First-principles data

Within a mean-field microkinetic model on RPBE//rev-vdW-DF2 (worse than guessing on published processes), thermal ALD of NiSi2 on Si-terminated NiSi2(111) from NiCp(NO), then SiH3CH3 (doses: 10 Pa for 2 s then 100 Pa for 10 s, with 5 s purges) (remark: this model missed its lab check; growth from the precursor alone may be false; the model has no sink for the precursor's carbon, so any that stays limits growth; saturation is unsure, as dense layers rebuild the surface; no growth of NiSi2; that may be false, as this functional puts deposition too far uphill) is found to have a net areal density of Ni atoms added per cycle at 100 °C of 0.00 atoms/nm² and a net areal density of Si atoms added per cycle at 100 °C of 0.00 atoms/nm².

Within a mean-field microkinetic model on rev-vdW-DF2 (worse than guessing on published processes), Ni<sub>2</sub>Si growth by thermal ALD from alternating pulses of Ni(CH<sub>2</sub>CHCH<sub>2</sub>)<sub>2</sub> (first) and Si<sub>2</sub>H<sub>6</sub> (second) on a δ-Ni<sub>2</sub>Si(100) substrate with Ni termination (cell axes b < a < c) (doses: 10 Pa for 2 s then 100 Pa for 10 s, with 5 s purges) (remark: this model missed its lab check; growth from the precursor alone may be false; the precursor already loosens a ligand as it lands; the model has no sink for the precursor's carbon, so any that stays limits growth; saturation is unsure, as dense layers rebuild the surface; unlimited, CVD-like growth from an endless supply of gas, off the film's composition, with solid C favoured; the amount may depend on the film's assumed reach) is found to have a net areal density of Ni atoms added per cycle at 200 °C of 48 atoms/nm², a net areal density of Si atoms added per cycle at 200 °C of 96 atoms/nm², a net areal density of Ni atoms added per cycle at 300 °C of 670 atoms/nm² and a net areal density of Si atoms added per cycle at 300 °C of 1300 atoms/nm².